Simulation summary

## bare β-Ga₂O₃ (010) surface, surface Ga atom (bonded to 3 O, and to S of the adsorbate; level with the adsorbate-free surface's top heavy atom; one of 2 alike) beside reacted H2S (split into SH (on Ga) and H (on O)), coverage 0.73 × 10¹⁴ cm⁻²
r2SCAN on r2SCAN+rVV10 geometries results
remark: the surface is metastable, as it has a lower form; other products may be lower
ground-state QTAIM charge of Ga: 1.77 e
Bader charge on core-ionised Ga, counting the hole's positive charge: 2.10 e

## clean GaN(101̄0) surface, surface Ga atom (bonded to 4 N, and to Al of the adsorbate; 1.1 Å below the adsorbate-free surface's top heavy atom) beside reacted AlEt3 (split into C2H5Al (on Ga and N) and 2 × C2H5 (on Ga)), coverage 1.01 × 10¹⁴ cm⁻²
r2SCAN on r2SCAN+rVV10 geometries results
remark: other products may be lower
ground-state QTAIM charge of Ga: 1.55 e
Bader charge on core-ionised Ga, counting the hole's positive charge: 1.87 e